Calculated properties

With SCAN, we obtain for W$_4$Se$_7$S (Cm, no. 8) (remark: doubtful: it includes the strain energy of another functional's geometry) a mixing enthalpy with respect to P63/mmc WSe$_2$ and P63/mmc WS$_2$ of 2.061 meV per atom.